With r2SCAN meta-GGA, we obtain for Nb2WVO8 [Cmm2] (-4.5% biaxial strain in the (001) plane, other dimensions held) a magnetic moment of 0.24 μB per atom.
With DFT (PBEsol), we obtain for CrNbN$_{2}$ [P-6m2] (AFM, alternating (0001) planes) (remark: doubtful) a magnetic moment of 0.00 μB per atom.